Crystal  Symmetry  Functional  Calculated minimum direct band gap [eV]
Ba₂SrCdS₄  Cmmm  RS-DDH  2.611